Calculated properties

[DFT (r2SCAN)] FeCo3 (space group Immm): absorption of a small sphere in water (400 to 700 nm) = 15 μm²/μm³, absorption of a small sphere in water (700 to 1350 nm) = 5.6 μm²/μm³
[DFT (r2SCAN)] cubic LiAl5S8 (space group F-43m): volume = 17.9 Å³ per atom